Simulation summary

Formula & Symmetry & System & Theory & Remark & Defect formation energy [eV] \\
\hline
MgNi$_4$P$_2$ & P4$_2$/mnm, tetragonal & neutral v$_{\mathrm{Ni}}$ center, pure-element reservoirs, 28-atom supercell & HSE & doubtful: it includes the strain energy of another functional's geometry & 1.38 \\
Mg$_2$RuPt$_9$ & P4/mmm, tetragonal & neutral B$_{\mathrm{i}}$ center, pure-element reservoirs, 24-atom supercell & rev-vdW-DF2 & doubtful: it includes the strain energy of another functional's geometry & 0.44 \\
LaTl$_5$S$_4$ & P$\bar{1}$, triclinic & neutral Li$_{\mathrm{i}}$ center, pure-element reservoirs, 30-atom supercell & HSE & doubtful: it includes the strain energy of another functional's geometry & -0.43 \\
NbWMo$_2$ & P4/mmm, tetragonal & neutral H$_{\mathrm{i}}$ center, pure-element reservoirs, 32-atom supercell & r²SCAN & - & 0.30 \\